formula	symmetry	system	method	remark	result
cubic indium oxide	-	pair made of a substitutional fluorine impurity at the oxygen site and a substitutional nitrogen impurity at the oxygen site (FO–NO), charge +1, spin 1/2, about C1 symmetry, nucleus: In with 5 O at 2.09 to 2.21 Å and 1 N at 2.54 Å, 2.54 Å from the atom with the most spin	DD-PBE0 on HSE06 geometries	the sign means little, as η is near 1	¹¹⁵In nuclear quadrupole coupling constant -122 MHz
IGZO (InGaZnO4)	P2/m	pair made of a substitutional aluminum impurity at the zinc site and an indium vacancy (AlZn–VIn), Ga and Zn ordered in rows, charge -1, spin 1/2, on the In site with 6 O at a mean 2.19 Å, about Cs symmetry, nucleus: In with 6 O at 2.10 to 2.28 Å, 2.22 Å from the atom with the most spin, mean of 2 alike	DD-PBE0 on HSE06 geometries	-	¹¹⁵In nuclear quadrupole coupling constant 154 MHz; integrated spin magnetization in the atom's Voronoi volume -0.005 electrons